First-principles data

1. Co7Sn in Fm-3m: OFR2 volume 11.5 Å³ per atom